Calculated properties

We ran PBE on AsBrPd (P2$_1$2$_1$2$_1$, No. 19) and found that its energy of formation is -0.18 eV per atom.
When Br$_2$ClCo (Cmcm, No. 63) is calculated with rev-vdW-DF2, the energy of formation is -0.67 eV per atom.
When cadmium gallium selenide (P$\bar{4}$2m, No. 111) is calculated with WC, the energy of formation is -0.57 eV per atom.
We ran PET-OMat-S (machine-learned potential) on chalcopyrite magnesium silicon phosphide (I$\bar{4}$2d, No. 122) and found that its energy of formation is -0.43 eV per atom.
We ran PBE+D3(BJ) on HfTe$_8$V$_2$Zr (P2/m, No. 10) and found that its energy of formation is -0.55 eV per atom.
We ran PBEsol on Ir$_2$O$_8$RuW (P2/m, No. 10) (remark: doubtful: it includes the strain energy of another functional's geometry) and found that its energy of formation is -1.21 eV per atom.
We ran PBEsol on ordered Sn$_{0.25}$Ge$_{0.75}$O$_2$ (Pmmm, No. 47) and found that its energy of formation is -1.73 eV per atom.
When PdS$_6$Ta$_2$ (C2/m, No. 12) is calculated with PBE+D3(BJ), the energy of formation is -0.96 eV per atom.